First-principles data

Within DFT-HSE06, a neutral I monovacancy in beta-silver cadmium iodide (I-42m) (35-atom simulation cell, with respect to the elemental phases) (remark: doubtful: it includes the strain energy of another functional's geometry) is found to have a ΔEf of 3.07 eV.
Within MACE-MPA-0 (machine-learned potential), a neutral O monovacancy (site 5 of 5) in Ba2OsHO6 (Cm) (30-atom simulation cell, with respect to the elemental phases) (remark: not the ground state) is found to have a ΔEf of 2.05 eV.
A neutral Sc monovacancy in ScTiMn4 (F-43m) (24-atom simulation cell, with respect to the elemental phases) was studied in r2SCAN+rVV10 (remark: doubtful), where its ΔEf equals 3.83 eV.
A neutral Sn-on-Pd antisite defect in Pd2CuSn (P4/mmm) (32-atom simulation cell, with respect to the elemental phases) was studied in DFT-PBEsol (remark: doubtful), where its ΔEf equals 1.81 eV.
A neutral Ca monovacancy in Ca2RhPt3Sn4 (P-4m2) (30-atom simulation cell, with respect to the elemental phases) was studied in DFT-r2SCAN, where its ΔEf equals 3.29 eV.
Neutral Ag in an interstitial position in 4H-silicon carbide (P63mc) (72-atom simulation cell, with respect to the elemental phases) was studied in DFT-HSE06 (remark: doubtful: it includes the strain energy of another functional's geometry), where its ΔEf equals 11.36 eV.
A neutral Xe interstitial in BeAl2Te4 (I-4) (35-atom cell, from the pure elements) was studied in r2SCAN+D3(BJ), where its ΔEf equals 5.13 eV.
Within DFT (LDA), a neutral Sb vacancy in Zr6IrSb2 (P31m) (27-atom cell, from the pure elements) (remark: doubtful: it includes the strain energy of another functional's geometry) is found to have a ΔEf of 4.78 eV.
A neutral Ba monovacancy (site 2 of 3) in Ba4Bi2O (P21/m) (28-atom simulation cell, with respect to the elemental phases) was studied in DFT-PBEsol (remark: doubtful: the cell, or its vacuum, may be too small for this result), where its ΔEf equals 3.21 eV.
Within PET-MAD-S 1.6 (machine-learned potential), a neutral P interstitial in Ga2AlNP2 (Cm) (36-atom cell, from the pure elements) is found to have a ΔEf of -1.88 eV.
Within DFT-HSE06, a neutral Al-on-Ti antisite defect in ScTi2Al4 (I4/mmm) (28-atom simulation cell, with respect to the elemental phases) (remark: doubtful: it includes the strain energy of another functional's geometry) is found to have a ΔEf of 0.44 eV.
A neutral Ta-on-Nb antisite defect in TaNbCo3Al3 (P4mm) (32-atom simulation cell, with respect to the elemental phases) was studied in DFT-r2SCAN, where its ΔEf equals 0.17 eV.
Neutral Li in an interstitial position in Sr2IrPdO6 (P-1) (30-atom simulation cell, with respect to the elemental phases) was studied in DFT-HSE06 (remark: doubtful: it includes the strain energy of another functional's geometry), where its ΔEf equals -2.71 eV.
A neutral Ni monovacancy (site 1 of 2) in NbNi4Al5 (P4/mmm) (40-atom simulation cell, with respect to the elemental phases) was studied in DFT-PBEsol, where its ΔEf equals 1.20 eV.
Within DFT-r2SCAN, a neutral Ta monovacancy in TiTa2Mo3 (P4/mmm) (24-atom simulation cell, with respect to the elemental phases) is found to have a ΔEf of 4.51 eV.
Within DFT (LDA), a neutral Co monovacancy (site 1 of 6) in Ta2NbMoCo12 (C2) (32-atom simulation cell, with respect to the elemental phases) (remark: doubtful: it includes the strain energy of another functional's geometry) is found to have a ΔEf of 2.43 eV.